{"formula": "monolayer-H-terminated 4H-SiC(000-1), one H per surface C atom, after adsorbing 4.1 H per nm²", "case": "reaction H(g) → H(surface), in-plane supercell area: 0.98 nm2", "xc": "HSE06//r²SCAN+rVV10", "remark": "r2SCAN+rVV10 missed its lab check on metals; a rebuilt layer, which a real surface needn't reach; on the hexagonally stacked one of this polytype's two terraces", "mean reaction energy (from zero up to this coverage) [eV]": -1.89}
{"formula": "germanium (100)-(2×1) with a single chlorine on each dimer atom, after 3.1 Cl per nm² are replaced by fluorine", "case": "reaction Cl(surface) + 1/2 F2(g) → F(surface) + 1/2 Cl2(g), in-plane supercell area: 1.28 nm2", "xc": "HSE06//r²SCAN+rVV10", "remark": "r2SCAN+rVV10 missed its lab check on metals", "mean reaction energy (from zero up to this coverage) [eV]": -1.60}
{"formula": "initially bare Si(111), with adatoms and rest atoms (2×2), after adsorbing 15.6 Cl per nm²", "case": "reaction HCl(g) → Cl(surface) + 1/2 H2(g), 1.53 nm² cell", "xc": "rev-vdW-DF2//r²SCAN+rVV10", "remark": "r2SCAN+rVV10 missed its lab check on metals; a rebuilt layer, which a real surface needn't reach", "mean reaction energy (from zero up to this coverage) [eV]": -1.03}
{"formula": "H/Nb(110) with 19.6 H atoms nm⁻² adsorbed on the originally clean surface", "case": "reaction 1/2 H2(g) → H(surface), in-plane supercell area: 0.92 nm2", "xc": "r²SCAN+rVV10", "remark": "this method missed its lab check", "mean reaction energy (from zero up to this coverage) [eV]": -0.90, "mean reaction energy (from 13.0 per nm² up to this coverage) [eV]": -0.58}